Compound & Space group & Functional & Result \\
\hline
BaPt2Sb2 & C2/m & DFT (r2SCAN) & elastic constant C11 119 GPa; elastic constant C12 73.8 GPa; elastic constant C13 73.5 GPa; elastic constant C22 121 GPa; elastic constant C23 72.2 GPa; elastic constant C33 127 GPa \\
Zr6Sb2N & #12 & DFT (r2SCAN) & elastic constant C46 14.7 GPa \\
Al8CaSr3 & #160 & DFT (r2SCAN) & elastic constant C11 109 GPa; elastic constant C12 25.7 GPa; elastic constant C13 25.8 GPa; elastic constant C33 110 GPa; elastic constant C44 40.9 GPa; elastic constant C14 -0.4 GPa \\
CoFe3 & #74 & DFT (r2SCAN) & elastic constant C44 68.2 GPa; elastic constant C55 131 GPa; elastic constant C66 128 GPa \\
Nb12PdAl3 & Pmmm & DFT (r2SCAN) & elastic constant C44 51.7 GPa; elastic constant C55 55.2 GPa; elastic constant C66 47.7 GPa \\
AlVNb & #74 & DFT (r2SCAN) & elastic constant C44 132 GPa; elastic constant C55 93.2 GPa; elastic constant C66 99.2 GPa \\
Al3RhZr3Si2 & #189 & DFT (r2SCAN) & elastic constant C11 217 GPa; elastic constant C12 105 GPa; elastic constant C13 109 GPa; elastic constant C33 239 GPa; elastic constant C44 103 GPa \\
Co2Na3SbO6 & #12 & r²SCAN+U & elastic constant C44 55.3 GPa; elastic constant C55 57.1 GPa; elastic constant C66 69.9 GPa; elastic constant C15 1.9 GPa; elastic constant C25 1.4 GPa; elastic constant C35 2.2 GPa \\
Al4NiCe & #63 & DFT (r2SCAN) & elastic constant C11 181 GPa; elastic constant C12 30.3 GPa; elastic constant C13 64.7 GPa; elastic constant C22 172 GPa; elastic constant C23 42.8 GPa; elastic constant C33 161 GPa \\
AgCo3Ti8 & #123 & DFT (r2SCAN) & elastic constant C11 248 GPa; elastic constant C12 61.2 GPa; elastic constant C13 99.2 GPa; elastic constant C33 187 GPa; elastic constant C44 84.0 GPa; elastic constant C66 59.5 GPa \\
Sc4PSeS2 & #10 & DFT (r2SCAN) & elastic constant C11 175 GPa; elastic constant C12 53.5 GPa; elastic constant C13 65.0 GPa; elastic constant C22 177 GPa; elastic constant C23 66.7 GPa; elastic constant C33 159 GPa \\
Au2AgF8 & #2 & r²SCAN+rVV10 & elastic constant C24 -1.9 GPa; elastic constant C25 4.8 GPa; elastic constant C26 0.1 GPa; elastic constant C34 -8.9 GPa; elastic constant C35 1.9 GPa; elastic constant C36 2.4 GPa \\